Computed values

As–Sb–Se glass (22 at.% As, 5 at.% Sb and 73 at.% Se) by r²SCAN+rVV10 (remark: a learned potential made the glass) → density 4.479 g/cm³, Young's modulus 14.8 GPa, mean coordination 2.30, mean bond length 2.441 Å, formation energy -0.00272 eV/atom
Si0.38B0.37Na0.25Ox glass by r²SCAN+rVV10 (remark: a learned potential made the glass) → density 2.245 g/cm³, Young's modulus 45.5 GPa, mean coordination of the cations 4.06, mean bond length 1.818 Å, formation energy -2.68 eV/atom
Zn0.68W0.2Hf0.12Ox glass by r²SCAN+rVV10 (remark: a learned potential made the glass) → density 6.570 g/cm³, Young's modulus 84.2 GPa, mean coordination of the cations 4.73, mean bond length 1.976 Å, formation energy -2.10 eV/atom
glassy Fe–Ni–B (81 at.% Fe, 6 at.% Ni and 13 at.% B) by r2SCAN meta-GGA (remark: a learned potential made the glass) → density 7.548 g/cm³, mean coordination 12.5, mean bond length 2.516 Å, formation energy 0.0581 eV/atom
Ge–Si–Te glass (21 at.% Ge, 39 at.% Si and 40 at.% Te) by r2SCAN meta-GGA (remark: a learned potential made the glass) → static dielectric constant 18.8
As–Sb–Te–Se glass (6 at.% As, 8 at.% Sb, 42 at.% Te and 44 at.% Se) by r²SCAN+rVV10 (remark: a learned potential made the glass) → density 5.200 g/cm³, Young's modulus 16.7 GPa, mean bond length 2.638 Å, formation energy 0.0387 eV/atom
hafnium lutetium oxynitride glass (Hf0.92Lu0.08O0.784N0.784) by r2SCAN meta-GGA (remark: a learned potential made the glass) → static dielectric constant 25.1
Hf0.55Ta0.45Ox glass by r2SCAN meta-GGA (remark: a learned potential made the glass) → static dielectric constant 18.6
Ge–Te–Se glass (27 at.% Ge, 38 at.% Te and 35 at.% Se) by r2SCAN meta-GGA (remark: a learned potential made the glass) → static dielectric constant 16.9
amorphous Zr73Cu27 by r2SCAN meta-GGA (remark: a learned potential made the glass) → density 6.914 g/cm³, mean coordination 12.2, mean bond length 3.054 Å, formation energy 0.0188 eV/atom
B0.58Si0.18Y0.18Zn0.06Ox glass by r²SCAN+rVV10 (remark: a learned potential made the glass) → density 3.041 g/cm³, Young's modulus 62.4 GPa, mean coordination of the cations 4.06, mean bond length 1.760 Å, formation energy -2.84 eV/atom
Ge–Te–Se glass (31 at.% Ge, 49 at.% Te and 20 at.% Se) by r²SCAN with HSE06's shift (remark: a learned potential made the glass) → refractive index at 1550 nm 3.754